Computed values

We ran rev-vdW-DF2 on SiI3N(C(CH3)(NCH3))(CH3) adsorbed on Si-terminated IrSi(011) (axes b < a < c) (remark: this method missed its lab check; a lower, chelated state may have been missed) and found that its E_ads (negative if bound) is -1.49 eV and its ΔE_form against gas-phase CH4, NH3, SiH4, HI and H2 is 0.34 eV.

We ran ωB97M-V without VV10//ωB97X-D3(BJ) on gaseous S(O)H2 (name: dihydridooxosulfur) and found that its permanent dipole moment is 3.34 D.

When the aqueous cleavage of the Si-H bond of Si-H on the dimer of a nine-atom cage cut from Si(100) and capped with H (a cluster model of silicon) by OH⁻ (extra explicit waters: 3, etchant: 1 M, mechanism: associative) is calculated with ωB97M-V/SMD//B3LYP-D4 (remark: this method missed its lab check), the gas-phase ΔEel part of the activation Gibbs energy at 25 °C is -87.9 kJ mol⁻¹, the ΔΔG‡_solv (continuum model, 25 °C) is 96.3 kJ mol⁻¹, the contribution of the zero-point energy change to the free energy of activation at 25 °C is 5.8 kJ mol⁻¹, the thermal enthalpy part of the Gibbs energy barrier at 25 °C is -2.5 kJ mol⁻¹ and the entropic barrier −TΔS‡ at 25 °C is 60.4 kJ mol⁻¹.

When the band of the Hf-N stretch of N bonded to two C and Hf (mixed with the skeletal bend at N bonded to two C and Hf; the lower in wavenumber of 2 such; one mode per cell) at the reacting site before the step O-H* + O-Hf(C5H5)(NMe2)2* → (O)2Hf(C5H5)(NMe2)* + HNMe2 (earlier: HfCp(NMe2)3 binds at O-H and loses NMe2 as HNMe2) on amorphous SiO2 with 4.1 OH per nm² (1.5 nm² cell) is calculated with DFT-PBEsol (remark: not checked against measurements; one small patch, and a learned potential made the glass; rough, from few k-points), the infrared intensity per cell, sum of the two in-plane polarizations is 84 km/mol.

When a Cl atom (in CH3AlCl; bonded to Al, and to Mo of the surface) of reacted AlMe2Cl (split into CH3AlCl (on Mo and O) and CH3 (on Mo)) on Mo(110)-(2×1)-O (θ = 1/2, 3-fold hollow sites) (surface coverage 0.89 nm⁻²) is calculated with PBEsol ΔSCF on r2SCAN+rVV10 geometries (remark: its lab check passed, but had no case like this; other products may be lower), the Cl 2p3/2 core-level binding energy relative to EF (calibrated against one experimental peak) is 199.31 eV.

When YGa2 in P6/mmm (r2SCAN structure) is calculated with LAK (remark: the lattice has imaginary phonons at 295 K in one or more functionals), the ρ₀λ product along a (constant mean free path approximation) is 14.2 ×10⁻¹⁶ Ω m², the (ρ₀λ)_c, constant mean free path is 17.8 ×10⁻¹⁶ Ω m² and the ρλ (constant λ, from direction-averaged σ) is 15.2 ×10⁻¹⁶ Ω m².

When gaseous Y(SMe)3 (name: tris(methanethiolato)yttrium) is calculated with binary-encounter-Bethe (BEB) theory on Hartree-Fock orbitals with an ωB97M-V threshold (remark: not checked against measurements; Hartree-Fock's electronic state may differ from DFT's), the total cross section for ionization by electron impact at 10 eV is 0.415 Å², the total cross section for ionization by electron impact at 12 eV is 2.50 Å², the total cross section for ionization by electron impact at 15 eV is 5.85 Å², the total cross section for ionization by electron impact at 20 eV is 11.4 Å², the total cross section for ionization by electron impact at 30 eV is 18.5 Å² and the total cross section for ionization by electron impact at 50 eV is 23.6 Å².

When interstitially dissolved O at the Σ3 (112)[1-10] symmetric tilt grain boundary in CsCl-type NiAl (solute coverage 1.24 atoms/nm²) is calculated with PBEsol + Landauer transport (remark: the same calculation in r2SCAN missed its lab check on pure metals' clean boundaries), the solute-induced increase in specific grain boundary resistance is 0.122 fΩ m², the specific resistance (resistance × area) is 0.402 fΩ m², the electron reflection coefficient R (mean) is 29.7 % and the area-normalised Landauer conductance, G/A is 0.7386 ×10¹⁵ S/m².

We ran DFT (r2SCAN) on an In atom (bonded to 4 O; to 5 O without the defect; 2.55 Å from the defect) at an O vacancy (charge 0; the missing O was bonded to 1 In and 2 Zn; nearest metals Zn at 1.7 Å, Zn at 1.7 Å, In at 2.5 Å, Ga at 3.6 Å and Zn at 3.6 Å) in amorphous InGaZnO4 quenched at 270 K/ps (remark: such values missed their lab check, which had only other elements; a learned potential made the glass) and found that its C_Q (e²qQ/h) of ¹¹⁵In is -319 MHz and its asymmetry ηQ of the quadrupole coupling tensor is 0.56.

We ran G0W0 from r2SCAN + r2SCAN relaxation energies on Bi on Ga's site in alpha-Ga2O3 in R-3c (remark: spin-orbit coupling matters here, and is left out; a charge may not be stable; the host's gap may be too narrow; not converged with the cell's size; not checked against measurements) and found that its (+2/+1) CTL above the VBM is 2.42 eV and its (+1/0) CTL above the VBM is 2.54 eV.

We ran DFT (r2SCAN) on Si3N4 in P6_3/m (β-Si3N4-type phase, (01-10)[0001] slip system, shear with all other strains free to relax) and found that its min. Si-N distance at max. stress (neighbors defined at zero strain) is 1.7 angstrom and its length of the longest original Si–N bond at the stress maximum is 1.81 angstrom.

When the surface reaction CpH_ads → Cp_ads + H_ads on Mo3Si(110) with Si termination is calculated with r2SCAN+rVV10//rev-vdW-DF2 (remark: the same calculation in rev-vdW-DF2 missed its lab check), the activation barrier relative to the adsorbed reactant is 0.89 eV and the transition-state energy relative to the gas-phase reactant is -0.52 eV.